First-principles data

We ran PET-OMAD-S (machine-learned potential) on tetragonal TiIr2Zn in P4/mmm and found that its K0 is 229 GPa.

We ran GGA-PBEsol on tetragonal Be2ZnHgSe4 in I-4 and found that its K0 is 68 GPa.